Computed values

* Ia-3 Sc2O3(110) on Pmc21 ScAlN2(010) [wurtzite (10-10)], fit 2: r²SCAN+rVV10 work of separation 2.73 J/m², shortest distance across 2.06 Å, interface dipole 0.0969 eV
* P42/mnm MgSb2O6(001) on P-3m1 SnSe2(0001): r²SCAN+rVV10 work of separation 0.391 J/m², shortest distance across 3.08 Å, interface dipole 0.739 eV
* rhombohedral PtCoO$_{2}$(0001)/rhombohedral GeSb$_{2}$Te$_{4}$(0001) interface: r²SCAN+rVV10 (remark: this method failed a lab check: work of separation) work of separation 2.65 J/m²
* tetragonal Ti$_{5}$Te$_{4}$(110)/cubic VRh$_{3}$(110) interface: r²SCAN+rVV10 work of separation 2.38 J/m², shortest distance across 2.29 Å, contact potential -0.523 eV
* orthorhombic CrB$_{4}$(001)/cubic Au(111) interface: r²SCAN+rVV10 work of separation 2.83 J/m², shortest distance across 2.22 Å, contact potential -0.196 eV
* tetragonal SrAu$_{2}$O$_{4}$(110)/tetragonal ZnSiAs$_{2}$(110) interface: r²SCAN+rVV10 work of separation 1.98 J/m², shortest distance across 1.57 Å, interface dipole 0.0515 eV
* Fm-3m Al(100) on Fd-3m Fe3O4(100): r²SCAN+rVV10 work of separation 2.23 J/m², shortest distance across 1.77 Å, contact potential -0.542 eV
* cubic Ca(111)/hexagonal Ti$_{2}$AlN(0001) interface: r²SCAN+rVV10 work of separation 2.29 J/m², shortest distance across 3.01 Å, contact potential -1.75 eV
* orthorhombic GdGaO$_{3}$(100)/cubic MgSc$_{2}$S$_{4}$(110) interface: r²SCAN+rVV10 work of separation 1.12 J/m², shortest distance across 1.94 Å, interface dipole -1.11 eV
* orthorhombic ZrSi$_{2}$(001)/rhombohedral SrSn$_{2}$As$_{2}$(0001) interface, fit 2: r²SCAN+rVV10 work of separation 0.828 J/m², shortest distance across 2.59 Å, contact potential 0.660 eV
* cubic SrSe(100)/cubic GaSb(100) interface: r²SCAN+rVV10 work of separation 0.617 J/m², shortest distance across 2.65 Å, interface dipole -1.44 eV
* cubic TmAu(111)/rhombohedral Al$_{2}$O$_{3}$(0001) interface: r²SCAN+rVV10 (remark: this method failed a lab check: work of separation) work of separation 3.34 J/m²
* orthorhombic BaTiO$_{3}$(010)/tetragonal CuInS$_{2}$(110) interface: r²SCAN+rVV10 work of separation 1.21 J/m², shortest distance across 2.24 Å, interface dipole -1.16 eV
* hexagonal AlB$_{2}$(0001)/cubic Cu(111) interface: r²SCAN+rVV10 work of separation 3.17 J/m², shortest distance across 2.06 Å, contact potential 1.07 eV
* cubic Pd(111)/hexagonal CuI(0001)A interface, fit 3: r²SCAN+rVV10 (remark: this method failed a lab check: work of separation) work of separation 1.36 J/m²
* cubic NaBr(100)/monoclinic Sb$_{2}$AsS$_{2}$(20-1) interface: r²SCAN+rVV10 work of separation 0.253 J/m², shortest distance across 3.44 Å, interface dipole 0.0554 eV